{"compound": "cleavage of HI* to H* + I* on Rh(111) with a preadsorbed F adlayer of areal density 11.9 nm⁻²", "system": "surface cell area 1.01 nm²", "method": "optB88-vdW//rev-vdW-DF2", "remark": "not checked against measurements; an adsorbed state may be short-lived", "surface reaction energy ΔE, each adsorbate in its own cell [eV]": -0.44}
{"compound": "a-GaZnO (Ga:Zn = 1:1)", "system": "O atom (bonded to 1 Ga and 3 Zn at 1.87 to 2.17 Å), non-defective cell, melt-quench realization 7", "method": "HSE06 on r²SCAN geometries", "remark": "such values missed their lab check; a learned potential made the glass", "¹⁷O NMR quadrupolar coupling parameter C_Q [MHz]": -2.80}
{"compound": "a-GaZnO (Ga:Zn = 1:5)", "system": "O atom (neighbours Ga at 1.83 Å (which has 4 O), Zn at 1.96 Å (4 O), Zn at 1.99 Å (4 O), Zn at 2.44 Å (5 O)), defect-free, melt-quenched sample 7, broadened by 1 eV, energy scale aligned to the experimental peak of ZnO", "method": "LAK with a full core hole on r²SCAN geometries", "remark": "such values missed their lab check; a learned potential made the glass", "photon energy at which the O K-edge absorption cross section first reaches 0.25 Mb [eV]": 531.91, "center of mass of the O K-edge XAS spectrum between 528 and 548 eV [eV]": 538.54, "E_peak (O K-edge XAS, peak 1 of 3) [eV]": 534.5, "energy position of oxygen K-edge XANES peak 2 of 3 [eV]": 538.7, "O K-edge absorption peak energy (3rd of 3 peaks) [eV]": 541.5}
{"compound": "titanium disilicide", "space_group": "P6222", "system": "C40-type structure, fully relaxed shear deformation in the (0001)[01-10] system", "method": "DFT-r2SCAN", "strain perpendicular to the slip plane at a shear strain of 1.4% [%]": 0.0, "strain perpendicular to the slip plane at a shear strain of 3.5% [%]": 0.0, "strain perpendicular to the slip plane at a shear strain of 7% [%]": 0.0, "strain perpendicular to the slip plane at a shear strain of 10.5% [%]": -0.1, "strain perpendicular to the slip plane at a shear strain of 14% [%]": -0.3, "strain perpendicular to the slip plane at a shear strain of 17.5% [%]": -0.7}
{"compound": "α-Al2O3", "space_group": "R-3c", "system": "La on Al's site next to Zr on Al's site, charge -1, spin 1, about C1 symmetry, nucleus: Al with 6 O at 1.85 to 2.01 Å, 3.47 Å from the atom with the most spin", "method": "r²SCAN on HSE06 geometries", "remark": "the isotropic part lacks core polarization", "isotropic ²⁷Al HFCC [MHz]": 8.36, "axial part b of the aluminum-27 hyperfine interaction (A∥ = A_iso + 2b) [MHz]": 0.63}
{"compound": "amorphous In-Ga oxide (In:Ga = 1:2)", "system": "H atom (of a hydroxyl; nearest O at 0.974 and 2.04 Å; its O has Ga at 1.85 Å (which has 4 O), In at 2.15 Å (6 O)) at interstitial H (charge +1; as a hydroxyl; nearest metals Ga at 2.4 Å, In at 2.6 Å, In at 2.7 Å, In at 3.0 Å and Ga at 3.1 Å)", "method": "DFT-r2SCAN", "remark": "such values missed their lab check, which had only other elements; a learned potential made the glass", "quadrupolar coupling C_Q(²H) [MHz]": 0.264, "EFG tensor asymmetry": 0.09}
{"compound": "the reaction Hf(N(CH3)2)(Cp)* → Hf(Cp)* + N(CH3)2* on Hf/N-terminated HfN(100)", "method": "harmonic transition-state theory on optB88-vdW//rev-vdW-DF2", "remark": "the same calculation in rev-vdW-DF2 missed its lab check on barriers", "log₁₀ of the forward rate constant kf (s⁻¹) at 200 °C": -3.9, "log₁₀ of the forward rate constant kf (s⁻¹) at 300 °C": -0.9, "log₁₀ of the forward rate constant kf (s⁻¹) at 400 °C": 1.2, "lg(k_rev/s⁻¹) at 300 °C, site-normalised, unit coverages": 7.1}
{"compound": "IGZO", "space_group": "P2/m", "system": "defect pair of lithium at the zinc position and tin at the gallium position, Ga and Zn ordered in rows, charge +1, spin 1/2, about C1 symmetry, nucleus: In with 6 O at 2.15 to 2.24 Å, 4.61 Å from the atom with the most spin", "method": "DFT-HSE06", "remark": "the isotropic part lacks core polarization", "smallest-magnitude principal component of the indium-115 hyperfine interaction [MHz]": -17.4, "intermediate-magnitude principal value of the ¹¹⁵In hyperfine tensor [MHz]": -18.8, "largest-magnitude principal value of the ¹¹⁵In hyperfine tensor [MHz]": -19.0}
{"compound": "dissociation of adsorbed Al(C2H5)3 into adsorbed Al(C2H5)2 and C2H5 on the Al/Ir-terminated IrAl(110) surface bearing 2.9 PF3 per nm²", "system": "surface cell area 1.02 nm²", "method": "r²SCAN+rVV10//rev-vdW-DF2", "remark": "the same calculation in rev-vdW-DF2 missed its lab check on clean surfaces' barriers; a bond is so stretched that an adsorbate may be little more than its pieces; an adsorbed state may be short-lived; it may split as it lands; the barrier may be far too high, as the path may not begin at the reactant's lowest pose; the saddle has no imaginary mode on a rigid slab", "reaction barrier measured from the adsorbed reactant [eV]": 0.46}
{"compound": "Cl loss from RuCl4* to give RuCl3* and Cl* on the Al-terminated (100) facet of RuAl already carrying 14.9 Al adatoms per nm²", "system": "surface cell area 1.07 nm²", "method": "harmonic transition-state theory on RPBE//rev-vdW-DF2", "remark": "an adsorbed state may be short-lived; the saddle has no imaginary mode on a rigid slab; the layer is metastable; the saddle is mainly another motion than the bond's breaking; may be too fast, as any rise to the separated fragments isn't counted", "log₁₀ of the forward rate constant kf (s⁻¹) at 200 °C": 11.9, "log₁₀ of the forward rate constant kf (s⁻¹) at 300 °C": 12.0, "log₁₀ of the forward rate constant kf (s⁻¹) at 400 °C": 12.1}
{"compound": "fivefold-coordinated site on GaF3(01-12)", "system": "reaction Ga(OH)2* + F* → Ga vacancy + GaF(OH)2(g) at a top Ga atom (originally bonded to 5 F), 2.01 nm² surface cell", "method": "ωB97M-V//r²SCAN+rVV10", "remark": "not checked against measurements", "E_des(etch product) [eV]": 5.29}
{"compound": "Al8SbAs7", "space_group": "F-43m", "system": "silver at the aluminum position, ordered alloy, 16e Wyckoff site, 4-fold As coordination, average bond length 2.48 Å, defect-favouring growth limit, μ_Ag = 0 eV and μ_Al = -0.54 eV referenced to the pure elements", "method": "r²SCAN with HSE06 band edges + a polaron self-interaction correction", "remark": "not checked against measurements", "E_form at the VBM (q = -1) [eV]": 2.93, "formation energy with the Fermi level at midgap [eV]": 2.11}
{"compound": "aluminum fluoride", "system": "F primary knock-on atom (PKA), α-AlF3, 2 Al neighbours, 176-atom supercell at 0 K, PKA direction ≈3° from [0001], 54° from the closest bond direction, impact parameter 0.8 Å with the F atom 4.1 Å ahead", "method": "r²SCAN molecular dynamics", "remark": "not checked against measurements; from the kinematics of one head-on collision with a free atom", "E_min of H ions to transfer Ed (any surviving defect) [eV]": 78.4, "E_min of He ions to transfer Ed (any surviving defect) [eV]": 26.1, "E_min of B ions to transfer Ed (any surviving defect) [eV]": 16.2, "E_min of F ions to transfer Ed (any surviving defect) [eV]": 15.0, "E_min of Ar ions to transfer Ed (any surviving defect) [eV]": 17.2, "E_min of As ions to transfer Ed (any surviving defect) [eV]": 23.2}
{"compound": "zinc blende GaN co-doped with 25% Be and 25% Zr on the cation sites", "system": "cell and ions relaxed to zero stress, single Ga24Be12Zr12N48 SQS cell", "method": "DFT (LDA)", "remark": "not checked against measurements", "lattice parameter a [angstrom]": 4.452}
{"compound": "titanium nitride", "space_group": "Fm-3m", "system": "antimony at the titanium position", "method": "DFT-r2SCAN", "Sb Bader charge [e]": 2.35, "Sb magnetic moment [μB]": 0, "shortest Sb-N interatomic distance [angstrom]": 2.12}
{"compound": "cubic (zinc-blende) ZnS(110) with H2S adsorbed two-thirds molecularly and one-third dissociatively as SH and H, at one molecule per surface Zn site", "system": "band of the bend of SH bonded to Si and Zn (the lower in wavenumber of 2 such; one mode per cell) at the reacting site after the step S-H* + SiMe3(NMe2) → S-SiMe3* + HNMe2, cell area 1.2 nm²", "method": "r²SCAN+rVV10", "remark": "the product may have lower forms", "ν̃_harm [cm^-1]": 455, "harmonic frequency with H replaced by D [cm^-1]": 333}
{"compound": "a Ga vacancy near the interface of pseudomorphic Al0.5Ga0.5N on GaN(0001)", "system": "4.1 Å into the Al0.5Ga0.5N from interface 1, the Ga face, (0001), of GaN against Al0.5Ga0.5N, at a site bonded to 4 N", "method": "DFT-HSE06", "remark": "one site in one model; a metastable level; a broken-symmetry spin state; this method missed its lab check", "energy of the +1/0 transition level relative to the valence-band edge of GaN [eV]": 0.66, "E_CBM(GaN) − ε(+1/0) [eV]": 2.55, "energy of the +1/0 transition level relative to the valence-band edge of Al0.5Ga0.5N [eV]": 0.93, "E_CBM(Al0.5Ga0.5N) − ε(+1/0) [eV]": 3.22}
{"compound": "silanol-terminated SiO2 (α-cristobalite, (101) face) with 4.9 single ≡Si–OH sites per nm²", "system": "surface O atom (bonded to Si, and to Zr of the adsorbate; 0.4 Å below the adsorbate-free surface's top heavy atom) beside the adsorbed product of the step O-Zr(NMe2)3* + O → O-Zr(NMe2)2(NMeCH2)* + OH (earlier: Zr(NMe2)4 binds at O-H and loses NMe2 as HNMe2), at a coverage of 0.61/nm²", "method": "r²SCAN on r²SCAN+rVV10 geometries", "remark": "the product may have lower forms", "net Bader charge of the oxygen atom in the ground state [e]": -1.50, "final-state Bader charge of O, including the core-hole charge [e]": -0.85}
{"compound": "TS2 (aqueous Si–Ge cleavage by OH⁻, Si(GeH3)(OH)2-GeH3 cluster model of SiGe)", "system": "4 further explicit waters, etchant at 1 mol/L, associative path; at this point: Si-Ge breaks", "method": "ωB97M-V/SMD//B3LYP-D4", "WBI(Si–Ge_leaving)": 0.46, "intrinsic atomic orbital (IAO) charge on the Si center [e]": 1.39, "IAO-derived partial atomic charge on the Ge being displaced [e]": -0.20}
{"compound": "oxygen vacancy in amorphous mixed In–Y oxide, metal ratio In:Y = 5:1", "system": "11 electron-trapping sites sampled, Fermi level at the CBM", "method": "HISS", "remark": "a learned potential made the glass; not checked against measurements", "share of sites most stable in charge state +2 [%]": 55, "share of sites most stable in charge state 0 [%]": 45}
{"compound": "non-crystalline In–Ga–Zn oxide with [In]:[Ga]:[Zn] = 1:1:2", "system": "Zn atom (bonded to 5 O at 2.03 to 2.43 Å), non-defective cell, melt-quench realization 8", "method": "DFT-r2SCAN", "remark": "such values missed their lab check; a learned potential made the glass", "C_Q(⁶⁷Zn) [MHz]": 29.1, "EFG tensor asymmetry": 0.18}
{"compound": "Ir(111)-(2×2) with 0.25 ML of O in fcc sites", "system": "surface Ir atom (bonded to O and 9 Ir, and to C of the adsorbate; 1.0 Å below the adsorbate-free surface's top heavy atom; one of 2 alike) beside intact adsorbed dicobalt hexacarbonyl tert-butylacetylene, at a coverage of 0.98/nm²", "method": "r²SCAN on r²SCAN+rVV10 geometries", "remark": "at best metastable, as a reacted form is lower", "net Bader charge of the iridium atom in the ground state [e]": 0.24, "final-state Bader charge of Ir, including the core-hole charge [e]": 0.08}
{"compound": "monoclinic hafnium oxide", "system": "defect pair of indium at the hafnium position and indium at the hafnium position, charge -1, spin 1/2, about C1 symmetry, nucleus: Hf with 7 O at 2.01 to 2.26 Å, 3.65 Å from the atom with the most spin", "method": "PBEsol on HSE06 geometries", "remark": "this charge is never the stable one; the isotropic part lacks core polarization", "isotropic hyperfine coupling constant of ¹⁷⁷Hf [MHz]": -2.63, "¹⁷⁷Hf anisotropic hyperfine parameter b (A∥ = a + 2b) [MHz]": 0.03}
{"compound": "initially clean asymmetric-dimer Si(100)-p(2×2) with HCl added to a coverage of 5.1 × 10¹⁴ cm⁻²", "system": "recoil ejection of H from the surface, hydrogen at a depth of 0.81 Å from the slab's highest atom, attached through 1 H–Si bond, recoiling perpendicularly outward, 0 K, 1.18 nm² cell", "method": "HSE06 on r²SCAN geometries", "remark": "the same calculation in r2SCAN missed its lab check on differences between elements' cohesive energies", "ΔE for removal of neutral H to infinity (all atoms frozen) [eV]": 3.59}